DFT results

FeLa3O6 in R3 by PBEsol+U => maximum site-projected spin moment 4.339 Bohr magnetons